Calculations on the (100) facet of monoclinic BiSO3F [P21/m] (9.1-Å-thick slab) with GGA-PBEsol yield a mean nearest-neighbour distance of 1.712 Å, a vertical distance between the film's topmost and bottommost nuclei of 8.072 Å and a shortest interatomic distance d_min of 1.520 Å. Calculations on the (010) facet of orthorhombic Pd2Y7S2 [Imm2] (7.4-Å-thick slab) with r²SCAN yield a mean nearest-neighbour distance of 2.754 Å, a vertical distance between the film's topmost and bottommost nuclei of 6.244 Å and a shortest interatomic distance d_min of 2.689 Å. Calculations on the (10-10) surface of CaTaN2 [R-3m] (4.5 Å film) with r²SCAN yield a mean nearest-neighbour distance of 2.056 Å, a vertical distance between the film's topmost and bottommost nuclei of 4.434 Å and a shortest interatomic distance d_min of 1.847 Å. Calculations on the (010) facet of monoclinic ordered Mg0.5Hg0.5Se [Cm] (6.4-Å-thick slab) with HSE yield a mean nearest-neighbour distance of 2.552 Å, a vertical distance between the film's topmost and bottommost nuclei of 4.701 Å and a shortest interatomic distance d_min of 2.506 Å. Calculations on the (10-10) facet of trigonal GaCo3Ti2 [P-3m1] (10.6-Å-thick slab) with r²SCAN (remark: doubtful) yield a mean nearest-neighbour distance of 2.469 Å, a vertical distance between the film's topmost and bottommost nuclei of 9.447 Å and a shortest interatomic distance d_min of 2.409 Å. With GGA-PBEsol, we obtain for the (100) facet of tetragonal AgTbTe2 [P-421m] (3.5-Å-thick slab) (remark: not the ground state) a mean nearest-neighbour distance of 2.719 Å, a vertical distance between the film's topmost and bottommost nuclei of 2.942 Å and a shortest interatomic distance d_min of 2.598 Å. Calculations on an ultrathin sheet of monoclinic Nb2ZrTe6 [C2/m] (1-layer) with r2SCAN+D3(BJ) (remark: doubtful: the cells may differ in a second way, such as a distortion that only some of them made, so their differences needn't come from the stated change) yield a mean nearest-neighbour distance of 2.818 Å. With GGA-PBEsol, we obtain for the (110) surface of WMn2Al [Fm-3m] (6.2 Å film) a mean nearest-neighbour distance of 2.493 Å, a vertical distance between the film's topmost and bottommost nuclei of 4.516 Å and a shortest interatomic distance d_min of 2.476 Å. Calculations on the (10-11) facet of rhombohedral BiCaBaBr [R-3m] (4.5-Å-thick slab) with HSE yield a mean nearest-neighbour distance of 3.135 Å, a vertical distance between the film's topmost and bottommost nuclei of 4.010 Å and a shortest interatomic distance d_min of 3.108 Å. With r2SCAN+D3(BJ), we obtain for an ultrathin sheet of tetragonal VCu2S4 [P-42m] (1-layer) a mean nearest-neighbour distance of 2.195 Å, a vertical distance between the top and bottom atoms of 2.495 Å and an a-axis length of 5.351 Å. With r²SCAN, we obtain for the (001) facet of tetragonal Au2Ta3 [I4/mmm] (15.2-Å-thick slab) a mean nearest-neighbour distance of 2.832 Å, a vertical distance between the film's topmost and bottommost nuclei of 13.78 Å and a shortest interatomic distance d_min of 2.828 Å. Calculations on the (10-10) facet of trigonal Pd3MnMg2 [P-3m1] (3.8-Å-thick slab) with GGA-PBEsol (remark: not the ground state) yield a mean nearest-neighbour distance of 2.547 Å, a vertical distance between the film's topmost and bottommost nuclei of 2.937 Å and a shortest interatomic distance d_min of 2.463 Å.